DFT results

PBEsol + Boltzmann transport gives C54 TiSi2(001) with one adsorbed Ti atom per cell (157 Å² surface cell, with a the shortest axis and c the longest) (remark: the same calculation in r2SCAN missed its lab check on pure metals; the bare face reconstructs in this cell; includes a change of the whole surface's reconstruction) a surface diffuseness 1 − p (0 = fully specular) of 0.754, a one surface's contribution to (ρ − ρ0)d in a thick film, averaged over all current directions of 12.44 μΩ cm nm, a surface-scattering contribution to the resistivity–thickness product per surface, thick-film limit, current along [100] of 13.67 μΩ cm nm, a surface-scattering contribution to the resistivity–thickness product per surface, thick-film limit, current along [010] of 11.21 μΩ cm nm, a diffuse scattering cross-section per defect, σ_diff of 79.9 Å² and a rise in ρd above the clean-surface value, normalised to one defect per nm² of 13.19 μΩ cm nm.